First-principles data

[r2SCAN] Ti2Ta4V (P-1, No. 2): plasma energy = 3.24 eV, root-mean-square Fermi velocity = 2.49 ×10⁵ m/s, product of electrical resistivity ρ and carrier mean free path λ = 12.8 ×10⁻¹⁶ Ω m², minimum plasma frequency = 2.99 eV, ħω_p (max) = 3.41 eV, product of resistivity and electron mean free path along the most favourable axis = 11.7 ×10⁻¹⁶ Ω m²
[r²SCAN+rVV10] ZrPoO (P4/nmm, No. 129): E above hull = 24 meV atom⁻¹, cohesive energy per atom = 6.01 eV atom⁻¹, calculated density = 8.31 g/cm³, ΔE_f with SOC = -2.189 eV atom⁻¹
[r2SCAN] Pd3AgZn (C2/m, No. 12): imaginary part of the dielectric constant due to interband transitions at 0.5 eV = 38, imaginary part of the dielectric constant due to interband transitions at 0.75 eV = 26, imaginary part of the dielectric constant due to interband transitions at 1 eV = 24, imaginary part of the dielectric constant due to interband transitions at 1.25 eV = 24, imaginary part of the dielectric constant due to interband transitions at 1.5 eV = 22, imaginary part of the dielectric constant due to interband transitions at 2 eV = 17
[r²SCAN + spin-orbit coupling] LaMnInS3 (P21/m, No. 11): MAE density = 0.064 MJ/m³, magnetic anisotropy ΔE = 0.059 meV per magnetic atom
[r2SCAN] HfOsAs (P-62m): N(E_F) = 0.62 per eV per atom
[r²SCAN+rVV10] K2SiP2 (Ibam, No. 72): average QTAIM atomic volume of K = 22.6 Å³, average QTAIM atomic volume of Si = 8.9 Å³, average QTAIM atomic volume of P = 39.6 Å³
[r2SCAN] Y2Ir3AuGe4 (P-4m2, No. 115): DOS at E_F with SOC = 0.47 per eV per atom
[r2SCAN] TiNb6Ga (Amm2, No. 38): E_f = -0.10 eV atom⁻¹